First-principles data

We ran LAK on r2SCAN geometries on a Ga atom (neighbours O at 1.88, 1.90 and 1.92 Å; nearest metal Ga at 2.81 Å; 1.78 Å from the defect) with the most spin in its sphere at an O vacancy with two H 3.0 Å away (charge +1; as H2; the missing O was bonded to 1 Ga and 2 Zn; the metals nearest to the vacant site are Ga at 1.8 Å, Zn at 2.6 Å, Zn at 2.8 Å, In at 3.1 Å and Ga at 3.7 Å) in low-density a-InGaZnO$_4$ (ρ = 4.75 g/cm³) (remark: a learned potential made the glass; the structure isn't a minimum in HSE06; this form is never the stable one in HSE06) and found that its N$_s$↑ − N$_s$↓ in the atom's PAW sphere is 0.152 electrons, its p-electron spin moment of the atom within its PAW sphere is 0.111 electrons and its d contribution to the atomic spin moment inside the PAW sphere is 0.004 electrons.

When the reaction Ge-Se + H2O → Ge-OH + H-Se of one molecule with one Ge-Se bond in GeSe with an amorphous structure (at one 2.52 Å bond picked for a low transition state, with the attacked Ge bonded to 3 Se, and the leaving Se to 2 Ge at an angle of 89° to the bond) is calculated with r2SCAN+rVV10 (remark: not checked against measurements; a learned potential made the glass), the energy of the pre-reaction complex relative to the gas-phase molecule and the bare glass is -0.39 eV.

When the gas-phase oxidative addition RhCp(CO) + HBr → RhHCpBr(CO) is calculated with ωB97X-D3(BJ), the partial charge on the product's rhodium atom (Hirshfeld scheme) is 0.31 e.

We ran r2SCAN+rVV10 on a Br atom (in Br3Ti; bonded to Ti, and to Si of the surface; one of 2 alike) of reacted TiBr4 (split into Br3Ti (on Co and Si) and Br (on Co and Si)) on bare CoSi2(111), ending in a Si-Co-Si trilayer (coverage 0.91 per nm²) (remark: other products may be lower) and found that its bonded Br–Ti distance is 2.67 Å, its bromine–silicon bond distance to the surface is 2.38 Å and its z − z(top heavy atom of the adsorbate-free surface) is 2.3 Å.

When the reaction Pt(CH3)3Cp(g) + 16 N2O(g) → Pt(s) + 8 CO2(g) + 7 H2(g) + 16 N2(g) is calculated with rev-vdW-DF2 (remark: this method missed its lab check, putting depositions too far uphill), the electronic energy of reaction is -36.71 eV, the ΔG at 200 °C with each gas at 1 bar is -47.50 eV, the ΔG at 300 °C with each gas at 1 bar is -49.36 eV and the ΔG at 400 °C with each gas at 1 bar is -51.26 eV.

When one impact of a neutral 50 eV Ar atom on Si(100)-(2×1), with one H on each dimer atom (incident at 75° from the normal, on a line that passes 1.98 Å from H 1.4 Å above the top and 1.01 Å from H 1.4 Å above the top, slab at 0 K, depths below the host's highest atom, negative above it) is calculated with r2SCAN molecular dynamics (remark: one trajectory, not a mean), the substrate kinetic energy E$_k$ at 26 fs is 0.07 eV, the substrate kinetic energy E$_k$ at 30.2 fs is 0.15 eV, the substrate kinetic energy E$_k$ at 36.2 fs is 1.20 eV, the substrate kinetic energy E$_k$ at 74.1 fs is 1.59 eV, the substrate kinetic energy E$_k$ at 125.2 fs is 4.84 eV and the substrate kinetic energy E$_k$ at 176 fs is 7.02 eV.

When arsenic on the gallium site in GaP (gallium(III) phosphide) (charge -1, spin 1/2, about C3v symmetry, nucleus: P with 4 Ga at 2.35 to 2.36 Å, 5.39 Å from the atom with the most spin, mean of 3 alike) is calculated with DD-PBE0 on HSE06 geometries (remark: a mean over unlike nuclei or directions), the spin-up minus spin-down electron count in the atom's Voronoi cell is 0.012 electrons.

We ran RPBE on r2SCAN+rVV10 geometries on 1T-TiS$_2$ monolayer, free-standing, with one top-side S point vacancy and one Zr atom (remark: not checked against measurements; the atom pulls one of the sheet's from its place; assumes that the spin changes freely; a lower state that displaces an atom of the sheet isn't counted) and found that its permeation barrier across the sheet, referenced to the lowest-energy site is 1.17 eV.

When an O vacancy with 2 La substituting for 2 neighboring Hf near the a-HfO$_2$/a-InGaZnO$_4$ interface (5.7 Å into the amorphous HfO2 from interface 1) is calculated with DFT (r2SCAN) (remark: one site in one model; shallow levels aren't counted), the thermodynamically stable charge state with E$_F$ at the valence band maximum of amorphous InGaZnO$_4$ is 2 e and the q(E$_F$ = E$_{CBM}$), a-InGaZnO$_4$ is 0.00 e.

When B on Si's site near the interface of pseudomorphic Si0.75Ge0.25 on Si(001) (3.4 Å into the Si from interface 1) is calculated with hybrid DFT (HSE06) (remark: one site in one model; shallow levels aren't counted), the stable charge state across the Si$_{0.75}$Ge$_{0.25}$ band gap is -1 e.

When the ligand-exchange pathway from NbF$_5$ + Ga(CH$_3$)$_3$ to Nb(CH$_3$)F$_4$ + Ga(CH$_3$)$_2$F in the gas phase is calculated with PBE0-D3(BJ)//ωB97X-D3(BJ) (remark: not checked against measurements), the molar reaction enthalpy Δ$_r$H at T = 298 K is 27.6 kJ mol⁻¹.

We ran DD-PBE0 on HSE06 geometries on gold on the tin site in tetragonal rutile stannic oxide (charge -1, spin 1, about D2h symmetry, nucleus: Sn with 6 O at 2.02 to 2.08 Å, 3.2 Å from the atom with the most spin, mean of 2 alike) (remark: the ground state is unsure; the isotropic part lacks core polarization) and found that its ¹¹⁹Sn isotropic hyperfine parameter is 79.3 MHz and its ¹¹⁹Sn dipolar hyperfine coupling T (A∥ = a$_{iso}$ + 2T) is -3.71 MHz.

We ran r2SCAN+rVV10//rev-vdW-DF2 on the reaction Ir(MeCp)* + O* → Ir* + cyclo[C(CH3)CH(O)CHCHCH]* on Ir(100) (remark: the same calculation in rev-vdW-DF2 missed its lab check; the saddle is only one stage's, and another may be higher; DFT didn't follow the whole path) and found that its activation energy relative to the separately adsorbed reactants is 2.62 eV.

We ran r2SCAN ΔSCF on r2SCAN+rVV10 geometries on a surface Al atom (bonded to 3 N, and to N of the adsorbate; 0.1 Å above the adsorbate-free surface's top heavy atom; one of 3 alike) beside reacted Hf(NEtMe)4 (split into C9H24HfN3 (on Al and N) and C3H8N (on Al)) on clean AlN(10-10) (coverage 0.59 per nm²) (remark: its lab check passed, but had no case like this; its calibration, in a metal, may not carry over; other products may be lower) and found that its Al 2p3/2 BE (vs. E$_{vac}$ of the adsorbate-free surface, one-point calibration to experiment) is 77.97 eV.

When an O atom (bonded to H and C, and to Si of the surface) of intact adsorbed iPrOH on clean Si$_{0.5}$Ge$_{0.5}$(100)-p(2×2) with buckled dimers (coverage 0.82 per nm²) is calculated with r2SCAN on r2SCAN+rVV10 geometries (remark: one random arrangement of the alloy), the initial-state Bader charge of O (no core hole) is -1.28 e, the Bader atomic charge q(O) in the core-hole final state, hole charge counted is -1.06 e and the screening electrons gained by the adsorbate with the core hole (Bader count, which overstates charge transfer) is 0.24.

When a Cl atom (in Cl2Hf; bonded to Hf, and to Hf of the surface; accepting an H bond from O) of the adsorbed product of the step O-H* + O-HfCl3* → (O)2HfCl2* + HCl (earlier: HfCl4 binds at O-H and loses Cl as HCl) on OH-terminated m-HfO$_2$(001) (7.6 bridging OH nm⁻²) (coverage 0.95 per nm²) is calculated with r2SCAN+rVV10 (remark: the product may have lower forms), the bonded Cl–Hf distance is 2.50 Å, the chlorine–hafnium bond distance to the surface is 2.77 Å, the H···A hydrogen-bond length (accepted from O) is 2.54 Å and the z − z(top heavy atom of the adsorbate-free surface) is 1.3 Å.

When a Ga atom (in CH4GaO; bonded to O and C, and to 2 O of the surface) of the adsorbed product of the step O-GaMe2* + H2O → O-GaMe(OH)* + CH4 (earlier: GaMe3 binds at O-H and loses Me as CH4) on hydroxyl-covered wurtzite-type ZnO(0001) bearing 5.6 bridge-bonded OH groups per square nanometer (coverage 0.92 per nm²) is calculated with PBEsol ΔSCF on r2SCAN+rVV10 geometries (remark: not checked against measurements; the slab has an unscreened polarization field; the product may have lower forms), the Ga 2p3/2 CLS (ref. Ga bound to 3 C in GaMe3 gas) is -2.90 eV.

We ran DD-RSH-CAM on Ti on Ga's site in Ga7AlAs8 (F-43m) (an ordered alloy, on the 24g site with 4 As neighbours at a mean 2.46 Å) (remark: spin-orbit coupling matters here, and is left out; less sure for a partly filled d or f shell; this method missed its lab check) and found that its (1+/0) donor level above the valence band is 0.20 eV, its (1+/0) donor level below the conduction band is 1.50 eV, its (0/1−) acceptor level above the valence band is 1.24 eV and its (0/1−) acceptor level below the conduction band is 0.46 eV.

When Al(CH3CH(CH2)CH3)3 adsorbed on Al/Cu-terminated η2-CuAl(001) (axes b < c < a) is calculated with RPBE//rev-vdW-DF2 (remark: the same calculation in rev-vdW-DF2 missed its lab check; a pose with a barely broken bond is lower; some starts fell apart, so it may be short-lived), the adsorption energy (negative values indicate binding) is 0.16 eV and the formation energy (reference species: Al(s), CH$_4$(g), H$_2$(g)) is 9.81 eV.

We ran r2SCAN+rVV10 on layered hexagonal (held flat) Al0.67Sc0.33N with Y on 16.7% of the cation sites (clamped to the wurtzite phase's (0001) plane at +2% biaxial strain, one quasi-random Al24Sc16Y8N48 cell) (remark: not checked against measurements) and found that its total energy difference with respect to the wurtzite-phase film is 95.6 meV per formula unit.

We ran optB88-vdW//rev-vdW-DF2 on Rh(CH$_2$CHCH$_2$)* + O* → Rh* + CH$_2$CH(CH$_2$)O* on Rh(100) (remark: the same calculation in rev-vdW-DF2 missed its lab check; the saddle is only one stage's, and another may be higher; DFT didn't follow the whole path) and found that its activation energy relative to the separately adsorbed reactants is 1.56 eV.

We ran binary-encounter-Bethe (BEB) theory on G0W0 levels//ωB97X-D3(BJ) on gaseous SeMe(NHtBu) (name: (tert-butylamido)(methyl)selenium) (remark: not checked against measurements) and found that its ionization rate constant K$_{iz}$ for Maxwellian electrons at T$_e$ = 2 eV is 8.6e-16 m³/s, its ionization rate constant K$_{iz}$ for Maxwellian electrons at T$_e$ = 3 eV is 5.8e-15 m³/s, its ionization rate constant K$_{iz}$ for Maxwellian electrons at T$_e$ = 5 eV is 3.4e-14 m³/s and its ionization rate constant K$_{iz}$ for Maxwellian electrons at T$_e$ = 10 eV is 1.6e-13 m³/s.

When palladium on the rhodium site in RhSi (rhodium silicide) (#62) is calculated with PBEsol on r2SCAN geometries (remark: not checked against measurements), the dissolution energy of Pd with elemental bulk Pd and Rh as reference states is 0.45 eV.

We ran HSE06 ΔSCF on r2SCAN+rVV10 geometries on a surface In atom (bonded to 2 As, and to F and Cl of the adsorbate; 0.7 Å below the adsorbate-free surface's top heavy atom) beside reacted ClF3 (split into Cl (on As and In), F (on Ga), F (on In) and F (on Ga and In)) on clean In$_{0.5}$Ga$_{0.5}$As(110) (coverage 0.69 per nm²) (remark: its lab check passed, but had no case like this; the alloy is an ordered stand-in; its calibration, in a metal, may not carry over; other products may be lower) and found that its In 3d5/2 BE (vs. E$_{vac}$ of the adsorbate-free surface, one-point calibration to experiment) is 449.63 eV.

When a Ga atom (neighbours O at 1.87, 1.92, 1.93, 1.95 and 1.95 Å; nearest metal Ga at 2.89 Å) in amorphous Ga-Zn oxide (Ga:Zn = 2:1) (defect-free, quenched sample 5) is calculated with LAK ΔSCF on r2SCAN geometries (remark: not checked against measurements; a learned potential made the glass), the E$_B$(Ga 2p) − ⟨E$_B$(Ga 2p, defect-free film)⟩ is -0.25 eV.

When the reaction Si-O + H2O → Si-OH + H-O of one molecule with one Si-O bond in TiSi$_2$O$_6$ with an amorphous structure (at one 1.61 Å bond picked as typical, with the attacked Si bonded to 4 O, and the leaving O to 2 Si at an angle of 134° to the bond) is calculated with r2SCAN+rVV10 (remark: not checked against measurements; a learned potential made the glass; other bonds change too; the search is unsure in glasses with a metal; counted from a lower form of the glass), the energy of the pre-reaction complex relative to the gas-phase molecule and the bare glass is -0.90 eV.

We ran HSE06 on r2SCAN geometries on a Ga atom (bonded to 4 O; to 5 O without the defect; 3.94 Å from the defect) at interstitial H (charge -1; as a hydroxyl; nearest metals Ga at 2.4 Å, Ga at 2.5 Å, Ga at 2.9 Å, Ga at 3.0 Å and Ga at 3.2 Å) in amorphous Ga-Zn oxide (Ga:Zn = 5:1) (remark: such values missed their lab check; a learned potential made the glass; metals trap two of the electrons; includes a lasting rearrangement of the glass) and found that its C_Q(⁷¹Ga) is 23.2 MHz.

When the reaction O-InMe2* + N2O → O-InMe(OMe)* + N2 (oxidant's insertion; following O-H* + InMe3 → O-InMe2* + CH4; the grafted In is bonded to one O and one OH of the surface) on α-cristobalite SiO$_2$(101) surface with 4.9 single silanol groups/nm² (1.63 nm² cell) is calculated with transition-state theory on r2SCAN+rVV10 (remark: not checked against measurements), the log10 of the barrier-crossing rate in s⁻¹ per vacant site from the gas phase at 100 °C and 1 Torr is -20.2, the log10 of the barrier-crossing rate in s⁻¹ per vacant site from the gas phase at 200 °C and 1 Torr is -15.3, the log10 of the barrier-crossing rate in s⁻¹ per vacant site from the gas phase at 300 °C and 1 Torr is -12.0, the log10 of the barrier-crossing rate in s⁻¹ per vacant site from the gas phase at 400 °C and 1 Torr is -9.8, the decadic logarithm of the unimolecular rate constant (s⁻¹) for reaction of the adsorbed complex at 100 °C is -14.6 and the decadic logarithm of the unimolecular rate constant (s⁻¹) for reaction of the adsorbed complex at 200 °C is -9.0.

When a free-standing 1.66 nm diameter [10-10] nanowire of MoP (molybdenum phosphide) (#187) (84 atoms per repeat, as Mo42P42) is calculated with PBEsol on rescaled r2SCAN geometries (remark: this method missed its lab check on elements' work functions), the electron work function is 4.38 eV.

We ran ωB97M-V//ωB97X-D3(BJ) on the precursor complex in the gas-phase ligand metathesis of Ta(CH$_3$)$_3$Cl$_2$ with Zn(C$_2$H$_5$)$_2$ giving Ta(C$_2$H$_5$)(CH$_3$)$_3$Cl and Zn(C$_2$H$_5$)Cl (singlet) (remark: not checked against measurements) and found that its H(298 K) − ΣH(free reactants, 298 K) is -13.5 kJ mol⁻¹.

When wurtzite AlN with 25% Be and 25% Si on the cation sublattice (stress-free, one quasi-random Al24Be12Si12N48 cell, uniform polarization reversal through the layered hexagonal structure) is calculated with DFT (LDA) (remark: the same calculation in r2SCAN+rVV10 missed its lab check; real films switch at far lower fields), the homogeneous-switching coercive field from the path's steepest slope, forward is 36.6 MV/cm and the intrinsic coercive field from the maximum slope of the switching path, backward is 36.2 MV/cm.

When C_Si + H near the HfO$_2$/Si(001) interface (3.2 Å into the Si from interface 1, the upper (001) face of Si against HfO2) is calculated with HISS (remark: one site in one model; a metastable level in HSE06; the same calculation in HSE06 missed its lab check), the Fermi energy relative to the Si VBM at which charge states 0 and -1 are equally stable is 0.97 eV.